Relaxed structures from a DFT study of interstitial Na at the Cd core of the Frank partial of interstitial type in CdTe (F-43m)

They can include metastable forms and reference structures, such as a clean host or a free molecule. Learned potentials proposed many of the starting structures, and made any amorphous part.

The host after the guest has left (312 Cd and 312 Te atoms), relaxed in r2SCAN:
624
Lattice="24.1519 -24.6526 0.0031 23.9229 24.6526 -0.1369 0 0 18.5481" pbc="T T T"
Te 33.371 -8.503 -0.056
Te 28.141 -4.251 -0.06
Cd 30.848 -3.261 -0.054
Te 31.108 -0.464 -0.082
Te 25.34 3.318 -0.068
Te 33.598 3.415 -0.1
Cd 28.079 4.224 -0.077
Te 19.891 7.142 -0.069
Te 28.07 7.094 -0.085
Cd 22.616 8.016 -0.081
Cd 30.725 8.16 -0.082
Cd 38.581 9.341 -0.133
Te 22.697 10.871 -0.092
Te 30.776 11.029 -0.102
Te 14.659 11.641 -0.067
Cd 25.391 11.799 -0.1
Cd 17.433 12.201 -0.083
Cd 33.317 12.342 -0.095
Te 25.437 14.644 -0.111
Cd 28.094 15.644 -0.115
Te 28.094 18.482 -0.123
Cd 25.467 -22.219 0.009
Te 25.304 -19.397 -0.013
Cd 27.942 -18.427 -0.02
Te 20.027 -15.692 -0.011
Te 27.944 -15.611 -0.023
Cd 30.635 -14.761 -0.025
Te 14.712 -12.483 0.018
Te 30.646 -11.947 -0.036
Te 22.658 -11.815 -0.024
Cd 33.416 -11.349 -0.042
Cd 17.285 -11.233 -0.004
Cd 25.328 -10.837 -0.034
Te 9.53 -9.47 0.021
Te 17.384 -8.391 -0.005
Cd 12.077 -8.154 0.035
Te 25.366 -8.001 -0.041
Cd 19.965 -7.151 -0.024
Cd 28.073 -7.092 -0.049
Cd 6.783 -5.094 0.025
Te 19.991 -4.292 -0.027
Cd 22.671 -3.299 -0.041
Te 6.727 -2.275 0.011
Cd 4.065 -1.385 0.006
Te 22.638 -0.442 -0.049
Cd 36.559 -0.19 -0.028
Cd 17.081 0.317 -0.037
Cd 25.365 0.46 -0.047
Te 17.043 3.33 0.012
Cd 19.773 4.257 -0.045
Te 11.879 8.557 0.02
Cd 14.718 8.774 -0.041
Te 12.247 -5.327 0.057
Cd 37.364 2.365 0.126
Cd 11.847 5.8 0.297
Te 8.101 1.56 2.013
Cd 40.399 -1.289 2.141
Cd 13.694 -1.026 2.096
Cd 29.564 0.38 2.098
Te 40.206 1.497 2.125
Cd 32.154 4.341 2.137
Te 37.407 4.618 2.128
Te 37.44 -9.052 2.236
Te 40.233 -5.786 2.182
Cd 42.976 -5.107 2.188
Te 16.029 -4.674 2.242
Te 32.132 -4.52 2.221
Cd 26.771 -3.299 2.249
Te 43.03 -2.292 2.155
Cd 8.082 -1.237 2.236
Cd 5.402 2.401 2.188
Cd 45.453 2.382 2.162
Te 29.479 3.284 2.231
Te 12.883 4.11 2.236
Cd 40.009 5.807 2.188
Te 23.985 7.083 2.239
Te 32.114 7.247 2.235
Cd 26.692 8.02 2.229
Cd 18.617 8.225 2.248
Cd 34.587 8.687 2.248
Te 26.748 10.874 2.219
Te 18.665 11.084 2.234
Te 34.716 11.537 2.222
Cd 21.393 11.876 2.225
Cd 29.404 11.918 2.219
Cd 13.36 12.741 2.246
Te 21.426 14.716 2.208
Te 29.473 14.771 2.203
Cd 24.117 15.614 2.204
Cd 16.091 16.047 2.211
Cd 32.06 15.977 2.203
Te 24.115 18.448 2.186
Cd 26.767 19.428 2.19
Cd 24.111 23.236 2.172
Te 24.177 -23.246 2.285
Te 21.39 -19.448 2.313
Cd 24.016 -18.422 2.305
Te 16.046 -16.033 2.335
Te 31.944 -15.746 2.283
Te 23.972 -15.597 2.3
Cd 18.647 -14.877 2.319
Cd 26.631 -14.634 2.29
Te 34.706 -12.353 2.303
Te 18.682 -12.048 2.313
Te 26.644 -11.808 2.288
Cd 21.296 -10.911 2.297
Cd 29.347 -10.941 2.281
Te 21.339 -8.066 2.292
Te 29.368 -8.112 2.272
Cd 15.969 -7.532 2.287
Cd 32.117 -7.368 2.255
Cd 24.012 -7.068 2.281
Te 8.245 -5.847 2.317
Te 24.059 -4.221 2.271
Cd 34.929 -3.921 2.273
Cd 18.587 -3.391 2.294
Te 2.829 -2.388 2.329
Te 35.044 -1.073 2.346
Te 18.528 -0.505 2.29
Te 26.797 -0.449 2.252
Cd 21.234 0.477 2.267
Te 21.192 3.339 2.272
Cd 23.936 4.227 2.251
Cd 15.672 4.59 2.255
Te 5.071 5.212 2.277
Cd 7.718 6.101 2.281
Te 15.865 7.507 2.263
Cd 13.313 -11.744 2.355
Te 13.451 -8.905 2.372
Cd 10.823 -4.593 2.371
Cd 10.559 9.479 2.371
Te 10.896 -1.755 2.462
Cd 37.67 2.141 3.692
Cd 33.581 0.335 4.43
Cd 41.586 2.297 4.417
Cd 11.803 5.473 4.445
Cd 25.521 -22.234 4.537
Cd 38.929 -4.842 4.517
Cd 30.891 -3.439 4.547
Te 39.128 -2.052 4.543
Cd 44.348 -1.414 4.474
Te 30.877 -0.55 4.541
Cd 36.904 -0.311 4.451
Te 4.019 1.449 4.48
Te 44.239 1.4 4.501
Cd 8.99 2.366 4.543
Te 33.522 3.312 4.505
Cd 28.08 4.225 4.53
Cd 35.826 4.986 4.527
Te 41.379 5.098 4.532
Te 28.067 7.092 4.548
Te 36.012 7.851 4.545
Cd 38.518 9.274 4.522
Te 22.701 10.871 4.541
Te 30.776 11.015 4.538
Cd 25.393 11.806 4.534
Cd 17.399 12.171 4.547
Cd 33.309 12.348 4.529
Te 25.446 14.651 4.518
Te 17.386 15.006 4.526
Cd 20.126 15.721 4.519
Cd 28.104 15.657 4.519
Te 20.129 18.545 4.495
Te 28.123 18.497 4.496
Cd 22.814 19.426 4.503
Te 22.834 22.259 4.485
Te 25.317 -19.41 4.609
Cd 20.078 -18.516 4.632
Cd 27.955 -18.437 4.599
Te 20.026 -15.704 4.639
Te 27.939 -15.618 4.601
Cd 30.626 -14.763 4.584
Cd 22.657 -14.645 4.623
Te 30.645 -11.947 4.599
Te 22.655 -11.815 4.62
Cd 33.407 -11.313 4.619
Cd 17.273 -11.229 4.624
Cd 25.326 -10.839 4.61
Te 33.374 -8.475 4.582
Te 17.365 -8.381 4.604
Te 25.366 -8.002 4.603
Cd 36.162 -7.978 4.576
Cd 19.957 -7.169 4.61
Cd 28.072 -7.095 4.592
Cd 6.814 -5.065 4.613
Te 36.119 -5.115 4.59
Te 20.001 -4.308 4.594
Te 28.134 -4.249 4.578
Cd 14.714 -3.928 4.634
Cd 22.676 -3.298 4.585
Te 6.846 -2.234 4.575
Cd 4.161 -1.37 4.608
Te 22.661 -0.442 4.574
Cd 17.13 0.414 4.617
Cd 25.389 0.465 4.559
Te 25.347 3.32 4.57
Te 16.996 3.368 4.574
Cd 19.754 4.257 4.58
Te 8.994 5.17 4.605
Te 19.888 7.142 4.569
Cd 22.615 8.016 4.557
Cd 30.726 8.143 4.55
Te 11.861 8.316 4.623
Cd 14.67 8.736 4.563
Te 14.623 11.598 4.562
Te 14.72 -12.537 4.657
Te 9.523 -9.466 4.664
Cd 12.051 -8.108 4.689
Te 14.607 -1.07 4.685
Te 12.159 -5.274 4.76
Te 11.732 1.765 4.943
Cd 11.574 -1.094 5.089
Te 40.259 -5.814 6.839
Cd 43.002 -5.151 6.834
Te 43.129 -2.339 6.834
Te 7.687 1.403 6.804
Te 40.277 1.429 6.804
Cd 45.595 2.397 6.756
Cd 32.159 4.28 6.849
Cd 34.575 8.681 6.83
Te 34.711 11.526 6.834
Te 21.426 14.707 6.832
Te 29.462 14.764 6.842
Cd 24.118 15.608 6.832
Cd 32.042 15.981 6.841
Te 24.135 18.443 6.809
Cd 26.789 19.431 6.809
Cd 24.16 23.247 6.769
Te 24.309 -23.233 6.885
Te 21.414 -19.445 6.938
Te 29.219 -19.398 6.93
Cd 24.035 -18.418 6.926
Te 31.924 -15.712 6.915
Te 23.993 -15.593 6.935
Cd 18.611 -14.893 6.95
Cd 26.654 -14.63 6.926
Te 34.71 -12.403 6.913
Te 18.662 -12.057 6.946
Te 26.662 -11.8 6.925
Cd 21.279 -10.919 6.937
Cd 29.363 -10.922 6.917
Te 37.46 -9.091 6.875
Te 21.329 -8.072 6.931
Te 29.404 -8.085 6.908
Cd 32.16 -7.337 6.904
Cd 24.001 -7.069 6.917
Te 16.116 -4.745 6.933
Te 32.203 -4.467 6.883
Te 24.048 -4.22 6.91
Cd 34.979 -3.744 6.864
Cd 18.634 -3.376 6.913
Cd 26.762 -3.31 6.891
Te 2.88 -2.383 6.911
Cd 40.524 -1.343 6.872
Te 35.101 -0.806 6.886
Te 18.576 -0.498 6.911
Te 26.776 -0.454 6.892
Cd 29.508 0.432 6.857
Cd 21.269 0.483 6.892
Cd 5.079 2.445 6.882
Te 21.185 3.345 6.898
Te 29.465 3.301 6.872
Cd 23.927 4.232 6.881
Te 37.401 4.406 6.872
Cd 39.92 5.756 6.861
Cd 7.729 6.15 6.912
Te 23.986 7.086 6.876
Te 32.122 7.189 6.853
Te 15.836 7.491 6.898
Cd 26.691 8.021 6.862
Cd 18.608 8.217 6.884
Cd 10.558 9.409 6.913
Te 26.744 10.874 6.855
Te 18.656 11.074 6.864
Cd 21.387 11.867 6.854
Cd 29.404 11.911 6.855
Cd 13.361 12.707 6.888
Cd 16.11 16.023 6.856
Te 16.017 -16.076 6.982
Cd 13.315 -11.769 6.971
Te 13.463 -8.933 6.982
Cd 15.996 -7.596 6.951
Te 8.18 -5.842 6.964
Cd 8.09 -1.408 6.963
Cd 15.933 4.543 6.964
Cd 10.711 -4.518 7.092
Te 13.002 4.725 7.101
Te 10.765 -1.748 7.604
Te 12.032 2.145 7.651
Cd 37.861 1.979 8.302
Te 14.559 -0.906 8.82
Cd 9.23 2.525 8.811
Cd 41.759 2.279 9.005
Te 36.126 -5.123 9.13
Cd 44.477 -1.418 9.118
Cd 33.56 0.421 9.094
Te 44.395 1.391 9.093
Te 41.418 5.07 9.139
Te 20.172 18.526 9.136
Te 28.085 18.485 9.145
Cd 22.853 19.418 9.135
Te 22.946 22.246 9.112
Cd 27.938 -18.431 9.25
Te 27.945 -15.613 9.25
Cd 30.635 -14.761 9.249
Te 30.647 -11.945 9.238
Cd 33.419 -11.353 9.233
Cd 25.328 -10.838 9.24
Te 33.378 -8.502 9.219
Te 25.367 -8 9.233
Cd 36.161 -7.996 9.181
Cd 28.074 -7.099 9.223
Cd 38.943 -4.879 9.173
Te 19.995 -4.294 9.249
Te 28.136 -4.248 9.214
Cd 14.688 -3.75 9.161
Cd 30.886 -3.449 9.204
Cd 22.673 -3.298 9.233
Te 39.068 -2.074 9.163
Te 30.89 -0.546 9.195
Te 22.653 -0.44 9.223
Cd 17.079 0.316 9.236
Cd 25.38 0.464 9.216
Te 3.948 1.431 9.238
Te 25.337 3.32 9.204
Te 33.586 3.357 9.185
Cd 28.06 4.237 9.187
Cd 19.771 4.258 9.228
Cd 35.895 5.135 9.152
Te 9.071 5.263 9.222
Te 19.885 7.143 9.204
Te 28.068 7.097 9.183
Cd 22.609 8.019 9.19
Te 35.972 7.969 9.176
Cd 30.742 8.115 9.173
Cd 14.717 8.761 9.232
Cd 38.515 9.302 9.165
Te 22.689 10.873 9.179
Te 30.782 10.992 9.164
Te 14.662 11.626 9.205
Cd 25.382 11.8 9.17
Cd 17.437 12.181 9.192
Cd 33.316 12.327 9.154
Te 25.428 14.645 9.157
Te 17.415 15.009 9.172
Cd 28.084 15.649 9.154
Cd 20.159 15.707 9.161
Cd 25.467 -22.226 9.254
Te 25.3 -19.402 9.254
Cd 20.102 -18.509 9.256
Te 20.025 -15.7 9.263
Cd 22.659 -14.649 9.251
Te 14.709 -12.515 9.302
Te 22.658 -11.818 9.25
Cd 17.276 -11.247 9.275
Te 9.527 -9.483 9.284
Te 17.384 -8.402 9.272
Cd 12.072 -8.157 9.304
Cd 19.963 -7.155 9.252
Te 12.244 -5.33 9.329
Cd 6.775 -5.092 9.293
Te 6.721 -2.274 9.28
Cd 4.056 -1.388 9.272
Te 17.042 3.328 9.286
Te 11.876 8.555 9.295
Cd 36.871 -0.295 9.482
Cd 11.842 5.799 9.572
Te 8.088 1.559 11.288
Cd 34.967 -3.945 11.45
Te 43.205 -2.366 11.438
Cd 40.607 -1.385 11.412
Cd 13.688 -1.023 11.366
Te 34.888 -1.023 11.424
Te 40.582 1.41 11.419
Cd 45.54 2.41 11.446
Te 37.461 -9.075 11.502
Te 29.377 -8.1 11.547
Cd 32.132 -7.384 11.54
Te 40.286 -5.826 11.48
Cd 43.036 -5.173 11.466
Te 16.029 -4.674 11.514
Te 32.163 -4.518 11.527
Te 24.065 -4.22 11.546
Cd 26.777 -3.307 11.543
Cd 8.072 -1.238 11.509
Te 26.798 -0.45 11.53
Cd 21.237 0.477 11.537
Cd 29.528 0.46 11.53
Cd 37.777 1.77 11.523
Cd 5.386 2.397 11.462
Te 21.192 3.34 11.544
Te 29.459 3.318 11.517
Te 12.882 4.107 11.508
Cd 23.933 4.232 11.529
Cd 32.15 4.283 11.51
Cd 15.671 4.588 11.53
Te 37.395 4.567 11.506
Te 5.064 5.209 11.55
Cd 39.999 5.748 11.471
Te 23.979 7.087 11.51
Te 32.12 7.194 11.499
Te 15.863 7.504 11.54
Cd 26.684 8.021 11.5
Cd 18.616 8.221 11.526
Cd 34.562 8.702 11.505
Te 26.744 10.875 11.487
Te 18.664 11.08 11.517
Te 34.704 11.548 11.485
Cd 21.393 11.869 11.505
Cd 29.402 11.916 11.471
Cd 13.364 12.718 11.519
Te 21.428 14.708 11.492
Te 29.468 14.769 11.466
Cd 24.119 15.605 11.483
Cd 16.115 16.01 11.494
Cd 32.055 15.977 11.461
Te 24.122 18.438 11.47
Cd 26.772 19.425 11.469
Cd 24.136 23.229 11.472
Te 24.242 -23.253 11.565
Te 21.4 -19.434 11.587
Cd 24.028 -18.418 11.578
Te 16.037 -16.082 11.605
Te 31.941 -15.749 11.557
Te 23.981 -15.593 11.572
Cd 18.628 -14.898 11.589
Cd 26.639 -14.628 11.563
Te 34.706 -12.354 11.579
Te 18.68 -12.065 11.587
Te 26.65 -11.801 11.561
Cd 13.306 -11.739 11.621
Cd 21.293 -10.918 11.57
Cd 29.352 -10.932 11.556
Te 13.448 -8.902 11.643
Te 21.34 -8.071 11.565
Cd 15.967 -7.531 11.558
Cd 24.013 -7.069 11.557
Te 8.239 -5.846 11.584
Cd 10.818 -4.59 11.64
Cd 18.587 -3.39 11.567
Te 2.854 -2.393 11.613
Te 18.531 -0.505 11.561
Cd 7.711 6.097 11.555
Cd 10.556 9.476 11.646
Te 10.89 -1.751 11.732
Cd 36.832 -0.325 13.495
Te 39.097 -2.048 13.679
Cd 11.8 5.469 13.718
Cd 25.529 -22.236 13.845
Cd 36.165 -7.998 13.822
Te 36.132 -5.133 13.782
Cd 38.942 -4.846 13.78
Cd 44.388 -1.426 13.808
Te 22.659 -0.442 13.845
Cd 25.385 0.469 13.847
Te 4.026 1.446 13.77
Te 44.369 1.385 13.782
Cd 41.729 2.257 13.849
Cd 8.98 2.364 13.818
Te 25.343 3.323 13.844
Te 16.996 3.369 13.848
Te 41.411 5.057 13.798
Te 19.889 7.142 13.846
Te 28.059 7.095 13.818
Te 35.982 7.944 13.822
Cd 22.616 8.016 13.837
Cd 30.713 8.153 13.793
Cd 14.669 8.734 13.841
Cd 38.52 9.295 13.777
Te 22.702 10.871 13.821
Te 30.77 11.023 13.792
Te 14.622 11.597 13.844
Cd 25.395 11.804 13.81
Cd 17.399 12.167 13.832
Cd 33.297 12.368 13.787
Te 25.447 14.65 13.799
Te 17.389 15.001 13.827
Cd 20.133 15.706 13.812
Cd 28.107 15.654 13.79
Te 20.144 18.528 13.808
Te 28.125 18.494 13.775
Cd 22.829 19.412 13.793
Te 22.869 22.243 13.787
Te 25.319 -19.411 13.887
Cd 20.092 -18.515 13.915
Cd 27.956 -18.438 13.874
Te 20.031 -15.705 13.906
Te 27.94 -15.618 13.875
Cd 30.627 -14.762 13.858
Cd 22.662 -14.645 13.894
Te 14.722 -12.523 13.923
Te 30.645 -11.946 13.872
Te 22.658 -11.814 13.892
Cd 33.406 -11.314 13.897
Cd 17.278 -11.224 13.894
Cd 25.329 -10.837 13.883
Te 9.516 -9.449 13.929
Te 33.375 -8.475 13.871
Te 17.366 -8.378 13.875
Te 25.369 -7.998 13.877
Cd 19.959 -7.168 13.882
Cd 28.075 -7.09 13.872
Cd 6.817 -5.069 13.888
Te 20.001 -4.307 13.865
Te 28.142 -4.242 13.864
Cd 14.712 -3.921 13.904
Cd 30.904 -3.445 13.871
Cd 22.677 -3.298 13.86
Te 6.851 -2.238 13.856
Cd 4.166 -1.372 13.901
Te 30.838 -0.543 13.887
Cd 17.13 0.415 13.887
Te 33.535 3.397 13.881
Cd 28.074 4.231 13.869
Cd 19.754 4.258 13.855
Cd 35.875 5.103 13.861
Te 8.991 5.169 13.878
Te 11.861 8.313 13.896
Cd 12.047 -8.098 13.957
Te 12.156 -5.265 14.029
Te 14.604 -1.064 13.954
Te 11.725 1.766 14.215
Cd 33.399 0.525 14.346
Cd 11.569 -1.094 14.359
Cd 37.839 2.03 14.583
Te 35.281 -0.921 15.888
Te 40.225 -5.777 16.134
Cd 42.976 -5.129 16.112
Cd 34.966 -3.82 16.057
Te 43.021 -2.314 16.095
Cd 40.372 -1.367 16.099
Te 7.688 1.403 16.087
Te 40.247 1.427 16.066
Cd 45.596 2.395 16.099
Cd 39.922 5.752 16.082
Te 32.09 7.28 16.123
Cd 26.697 8.022 16.146
Cd 34.537 8.756 16.105
Te 26.749 10.875 16.129
Te 18.658 11.076 16.148
Te 34.695 11.588 16.108
Cd 21.391 11.868 16.138
Cd 29.407 11.915 16.12
Te 21.43 14.709 16.128
Te 29.466 14.767 16.113
Cd 24.122 15.607 16.116
Cd 32.047 15.983 16.119
Cd 16.09 16.055 16.135
Te 24.14 18.442 16.106
Cd 26.795 19.428 16.093
Cd 24.159 23.247 16.081
Te 24.311 -23.233 16.194
Te 21.424 -19.445 16.222
Te 29.22 -19.396 16.207
Cd 24.043 -18.415 16.205
Te 16.03 -16.078 16.226
Te 31.925 -15.71 16.188
Te 23.994 -15.591 16.209
Cd 18.623 -14.891 16.217
Cd 26.655 -14.629 16.2
Te 34.712 -12.402 16.188
Te 18.665 -12.055 16.216
Te 26.661 -11.8 16.198
Cd 13.315 -11.748 16.233
Cd 21.282 -10.918 16.21
Cd 29.362 -10.923 16.192
Te 37.444 -9.072 16.153
Te 21.328 -8.072 16.204
Te 29.401 -8.088 16.184
Cd 15.997 -7.588 16.22
Cd 32.15 -7.318 16.191
Cd 24 -7.07 16.193
Te 8.184 -5.84 16.24
Te 16.114 -4.738 16.203
Te 32.185 -4.457 16.198
Te 24.044 -4.223 16.184
Cd 18.634 -3.374 16.184
Cd 26.758 -3.305 16.188
Te 2.878 -2.385 16.203
Cd 8.095 -1.408 16.242
Te 18.573 -0.496 16.182
Te 26.754 -0.454 16.176
Cd 21.266 0.483 16.166
Cd 5.082 2.449 16.171
Te 21.185 3.345 16.172
Te 29.474 3.284 16.162
Cd 23.929 4.228 16.166
Cd 32.135 4.387 16.244
Te 37.398 4.405 16.182
Cd 15.934 4.545 16.239
Cd 7.731 6.152 16.186
Te 23.991 7.084 16.151
Te 15.838 7.495 16.176
Cd 18.611 8.219 16.163
Cd 10.56 9.41 16.187
Cd 13.359 12.725 16.165
Te 13.461 -8.915 16.251
Cd 29.501 0.373 16.333
Cd 10.715 -4.515 16.368
Te 13.003 4.724 16.374
Te 10.772 -1.744 16.879
Te 12.035 2.143 16.921
Te 14.56 -0.904 18.097
Cd 9.24 2.528 18.084
Te 36.065 -5.088 18.429
Cd 38.874 -4.773 18.443
Cd 14.691 -3.748 18.436
Te 38.885 -1.966 18.408
Cd 44.369 -1.413 18.394
Te 44.248 1.403 18.363
Cd 41.604 2.336 18.398
Te 41.408 5.127 18.395
Cd 35.61 5.302 18.411
Te 36.004 8.056 18.42
Te 17.402 15.031 18.446
Cd 20.144 15.738 18.44
Te 20.141 18.56 18.424
Cd 22.827 19.436 18.411
Te 22.857 22.268 18.386
Cd 20.113 -18.501 18.533
Cd 22.661 -14.644 18.524
Cd 36.147 -7.95 18.461
Te 3.946 1.435 18.525
Te 9.075 5.266 18.495
